Computed values

Compound	Symmetry	System	Method	Remark	Result
(101̄1)-oriented Cu₄Al surface	R3̄m, no. 166	4.5 Å thin film	r²SCAN	-	mean density of states in a window of roughly ±0.2 eV centred on EF 0.310 states/eV per atom
beta-LiAl	Fd-3m	(110) surface, 11.2 Å film	r²SCAN	-	mean density of states in a window of roughly ±0.2 eV centred on EF 0.227 states/eV per atom
NbW₄	I4/mmm, no. 139	-	r²SCAN	-	mean density of states in a window of roughly ±0.2 eV centred on EF 0.316 states/eV per atom
CoAl	P6̄m2, no. 187	-	GGA-PBEsol	-	mean density of states in a window of roughly ±0.2 eV centred on EF 0.666 states/eV per atom; ⟨vF⟩ 4.407 10⁵ m/s; spin polarization P close to the Fermi level -11.64 %; largest atomic spin magnetic moment 0.626 Bohr magnetons
(100)-oriented YNi₂B₂C surface	I4/mmm, no. 139	7.1 Å thin film	PBE+rVV10L	-	mean density of states in a window of roughly ±0.2 eV centred on EF 0.521 states/eV per atom
NbHfSe₂Te₂	P2/m, no. 10	-	GGA-PBEsol	-	mean density of states in a window of roughly ±0.2 eV centred on EF 0.552 states/eV per atom
AgAu2	Immm	(010) surface, 4.1 Å film	GGA-PBEsol	-	mean density of states in a window of roughly ±0.2 eV centred on EF 0.329 states/eV per atom
ZrVS₂Se₂	Pm, no. 6	-	vdW-DF-C09	-	mean density of states in a window of roughly ±0.2 eV centred on EF 0.513 states/eV per atom; spin polarization P close to the Fermi level 72.54 %; largest atomic spin magnetic moment 1.145 Bohr magnetons
Hf5C2N3	I4/mmm	(110) surface, 4.5 Å film	GGA-PBE	-	mean density of states in a window of roughly ±0.2 eV centred on EF 0.372 states/eV per atom
NiAs-type RhBi	P6₃/mmc, no. 194	-	GGA-PBE	-	mean density of states in a window of roughly ±0.2 eV centred on EF 0.658 states/eV per atom; ⟨vF⟩ 5.984 10⁵ m/s
(112̄0)-oriented AuCu₂ surface	P3̄m1, no. 164	5.4 Å thin film	DFT-LDA	-	mean density of states in a window of roughly ±0.2 eV centred on EF 0.368 states/eV per atom
CuGaAl	F-43m	(110) surface, 6.1 Å film	DFT-LDA	doubtful	mean density of states in a window of roughly ±0.2 eV centred on EF 0.387 states/eV per atom
Pd	Fm-3m	(001) surface, 7.7 Å film	GGA-PBEsol	-	mean density of states in a window of roughly ±0.2 eV centred on EF 2.088 states/eV per atom
HfWC	P3m1, no. 156	-	GGA-PBEsol	-	mean density of states in a window of roughly ±0.2 eV centred on EF 0.358 states/eV per atom; ⟨vF⟩ 2.234 10⁵ m/s; isotropic shear modulus μ (Hill approximation) 115.6 GPa; Young's modulus (Voigt–Reuss–Hill average) 300.7 GPa; C11 441.3 GPa; C12 163.2 GPa
RuCuAl₄	I422, no. 97	-	vdW-DF-cx	-	mean density of states in a window of roughly ±0.2 eV centred on EF 0.508 states/eV per atom
NbPt₂	Immm, no. 71	-	r²SCAN	-	mean density of states in a window of roughly ±0.2 eV centred on EF 0.512 states/eV per atom; ⟨vF⟩ 6.569 10⁵ m/s